{"compound": "O-deficient, Mg-doped monoclinic HfO2 (P21/c), 3.12% of cation sites holding Mg and 1.56% of O sites empty for charge neutrality", "system": "clamped to the polar phase's (111) plane at +1% biaxial strain, in its own lowest orientation, one quasi-random Hf31MgO63 cell", "method": "r2SCAN", "remark": "not checked against measurements", "computed bandgap energy (counting any defect levels) [eV]": 4.4}
{"compound": "planar-constrained hexagonal h-AlN with 16.7% of the cations replaced by Gd", "system": "clamped to the wurtzite phase's (0001) plane at -2% biaxial strain, one quasi-random Al40Gd8N48 cell", "method": "LDA", "remark": "the same calculation in HSE06 missed its lab check; 4f levels left out", "computed bandgap energy (counting any defect levels) [eV]": 2.5}
{"compound": "Ruddlesden-Popper Sr2TiO4 with 4 Sr replaced by Ca per 4 formula units", "system": "lowest arrangement found, stress-free, space group P-421m", "method": "DD-PBE0 on r²SCAN+rVV10 geometries", "remark": "not checked against measurements", "computed bandgap energy [eV]": 3.9}
{"compound": "antipolar orthorhombic (Pbca) ZrO2 with Mg on 3.12% of the cation sites and compensating vacancies on 1.56% of the O sites", "system": "clamped to the polar phase's (111) plane at -1% biaxial strain, in its own lowest orientation, one quasi-random Zr31MgO63 cell", "method": "HSE06 on r²SCAN+rVV10 geometries", "remark": "not checked against measurements", "computed bandgap energy (counting any defect levels) [eV]": 5.2}
{"compound": "monoclinic (P21/c) Hf0.5Zr0.5O2 with Mn on 9.38% of the cation sites and compensating vacancies on 4.69% of the O sites", "system": "stress-free, one quasi-random Zr15Hf14Mn3O61 cell", "method": "HSE06", "remark": "not checked against measurements", "computed bandgap energy (counting any defect levels) [eV]": 3.4}
{"compound": "Gd-doped wurtzite GaN with Gd on 33.3% of cation sites", "system": "(0001) film at -1% biaxial strain, one quasi-random Ga32Gd16N48 cell", "method": "LDA", "remark": "the same calculation in HSE06 missed its lab check; 4f levels left out", "computed bandgap energy (counting any defect levels) [eV]": 1.9}
{"compound": "Hf0.5Zr0.5O2 in space group Pca2₁ (No. 29)", "system": "clamped to the polar phase's (111) plane at -1% biaxial strain, in its own lowest orientation, one quasi-random Hf16Zr16O64 cell", "method": "r²SCAN+rVV10", "remark": "not checked against measurements", "computed bandgap energy [eV]": 4.6}
{"compound": "planar-constrained hexagonal h-AlN with 16.7% of the cations replaced by In", "system": "stress-free, one quasi-random Al40In8N48 cell", "method": "HSE06 on r²SCAN+rVV10 geometries", "remark": "this method missed its lab check", "computed bandgap energy (counting any defect levels) [eV]": 3.5}
{"compound": "polar orthorhombic (Pca21) Hf0.5Zr0.5O2 with In on 12.5% of the cation sites and compensating vacancies on 3.12% of the O sites", "system": "stress-free, one quasi-random Hf14Zr14In4O62 cell, uniform polarization reversal with the polar and spacer layers swapping roles", "method": "HSE06 on r²SCAN+rVV10 geometries", "computed bandgap energy (at the transition state) [eV]": 5.0}
{"compound": "polar o-HfO2 (Pca21) with 12.5% Y on the cation sublattice in adjacent-site clusters and 3.12% compensating vacancies on the O sublattice", "system": "stress-free, Hf28Y4O62 cell", "method": "r²SCAN+rVV10", "remark": "not checked against measurements", "computed bandgap energy (counting any defect levels) [eV]": 4.5}
{"compound": "polar orthorhombic (space group No. 29, Pca2_1) HfO2 containing Mo on 12.5% of cation sites and compensating cation-site vacancies on 6.25% of cation sites", "system": "stress-free, one quasi-random Hf26Mo4O64 cell", "method": "HSE06", "remark": "not checked against measurements", "computed bandgap energy (counting any defect levels) [eV]": 3.7}
{"compound": "cadmium-doped Hf0.5Zr0.5O2 in the polar Pca2_1 phase, Cd on 3.12% of cation sites with compensating V_O on 1.56% of O sites", "system": "stress-free, one quasi-random Zr16Hf15CdO63 cell, uniform polarization reversal with the polar and spacer layers swapping roles", "method": "HSE06 on r²SCAN+rVV10 geometries", "remark": "the band's highest image may be no saddle; another path to the same state is lower", "computed bandgap energy (at the transition state) [eV]": 4.7}
{"compound": "Ga-doped wurtzite Al0.75Sc0.25N with Ga on 16.7% of cation sites", "system": "stress-free, one quasi-random Al28Sc12Ga8N48 cell, uniform polarization reversal through the layered hexagonal structure", "method": "HSE06 on r²SCAN+rVV10 geometries", "computed bandgap energy (at the transition state) [eV]": 3.2}
{"compound": "planar-constrained hexagonal h-AlN with 8.33% of the cations replaced by B", "system": "clamped to the wurtzite phase's (0001) plane at 0% biaxial strain, one quasi-random Al44B4N48 cell", "method": "HSE06 on r²SCAN+rVV10 geometries", "remark": "this method missed its lab check", "computed bandgap energy (counting any defect levels) [eV]": 4.9}
{"compound": "indium-doped HfO2 in the polar Pca2_1 phase, In on 6.25% of cation sites with compensating V_O on 1.56% of O sites", "system": "(111) film at -2% biaxial strain, one quasi-random Hf30In2O63 cell", "method": "HSE06 on r²SCAN+rVV10 geometries", "remark": "not checked against measurements", "computed bandgap energy (counting any defect levels) [eV]": 5.1}
{"compound": "P42/nmc tetragonal HfO2 containing 12.5% lutetium and 12.5% tantalum on the metal sites", "system": "stress-free, one quasi-random Hf24Lu4Ta4O64 cell", "method": "HSE06", "remark": "not checked against measurements; the tetragonal cell is distorted, and is tetragonal only on average", "computed bandgap energy (counting any defect levels) [eV]": 5.4}